Simulation summary

DFT-r2SCAN predicts that Be4GeSi3N8 in P1 has an electrons' distance to the next band at their edge of 0.36 eV, a holes' least distance to the next band, among the states near their edge of 0.01 eV, a hole mass in the lightest direction of 1.13 mₑ, a hole mass in the heaviest direction of 2.56 mₑ, a distance from the holes' edge to the other spin's of 0.00 eV and a holes' distance to the next band at their edge of 0.05 eV.

r2SCAN+rVV10 predicts that ZnCl2 in P42/mnm has an electrons' distance to the next band at their edge of 2.74 eV, a holes' least distance to the next band, among the states near their edge of 0.21 eV, a hole mass in the lightest direction of 1.49 mₑ, a hole mass in the heaviest direction of 2.46 mₑ, a distance from the holes' edge to the other spin's of 0.00 eV and a holes' distance to the next band at their edge of 0.34 eV.

r2SCAN+rVV10 predicts that GaAsO4 in C2221 has an electrons' distance to the next band at their edge of 2.80 eV, a holes' least distance to the next band, among the states near their edge of 0.00 eV, a hole mass in the lightest direction of 3.47 mₑ, a hole mass in the heaviest direction of 9.21 mₑ, a distance from the holes' edge to the other spin's of 0.00 eV and a holes' distance to the next band at their edge of 0.38 eV.

r2SCAN+rVV10 gives Sb(SO₄)F₃ in No. 198 an electrons' distance to the next band at their edge of 1.18 eV, a holes' least distance to the next band, among the states near their edge of 0.00 eV, a distance from the holes' edge to the other spin's of 0.00 eV and a holes' distance to the next band at their edge of 0.00 eV.

r2SCAN+rVV10 predicts that CsPrTeCl2 in Pnma has an electrons' distance to the next band at their edge of 0.07 eV, a holes' least distance to the next band, among the states near their edge of 0.00 eV, a hole mass in the lightest direction of 0.38 mₑ, a hole mass in the heaviest direction of 18.38 mₑ, a distance from the holes' edge to the other spin's of 0.00 eV and a holes' distance to the next band at their edge of 0.05 eV.

r2SCAN+rVV10 predicts that Ga2AlGe3As3O18 in P42nm has an electrons' distance to the next band at their edge of 0.57 eV, a holes' least distance to the next band, among the states near their edge of 0.00 eV, a hole mass in the lightest direction of 1.30 mₑ, a hole mass in the heaviest direction of 2.31 mₑ, a distance from the holes' edge to the other spin's of 0.00 eV and a holes' distance to the next band at their edge of 0.10 eV.

r2SCAN+rVV10 predicts that InGeAsO₆ in No. 102 has an electrons' distance to the next band at their edge of 2.30 eV, a holes' least distance to the next band, among the states near their edge of 0.31 eV, a hole mass in the lightest direction of 1.58 mₑ, a hole mass in the heaviest direction of 2.22 mₑ, a distance from the holes' edge to the other spin's of 0.00 eV and a holes' distance to the next band at their edge of 0.64 eV.

r2SCAN+rVV10 predicts that lanthanum tungsten oxide (La₆WO₁₂) in No. 148 has an electrons' distance to the next band at their edge of 0.21 eV, a holes' least distance to the next band, among the states near their edge of 0.00 eV, a hole mass in the lightest direction of 4.38 mₑ, a hole mass in the heaviest direction of 10.77 mₑ, a distance from the holes' edge to the other spin's of 0.00 eV and a holes' distance to the next band at their edge of 0.12 eV.